Computed values

Compound, Symmetry, Method, Remark, Result
tetragonal Ba2NbO2F3, "I-4m2, no. 119", r2SCAN+rVV10, -, highest magnetic moment on any atom 0.77 Bohr magnetons; saturation magnetic polarisation Js 0.00 T; absolute value of the spin polarization at EF 0.0 %; energy gain of the FM state over the most stable alternative spin configuration -107 meV per magnetic atom
tetragonal Ti4Cd9Ga3, "P4/mmm, no. 123", r2SCAN+rVV10, the magnetic order is undecided, magnetic moment per atom 0.00 μ_B/atom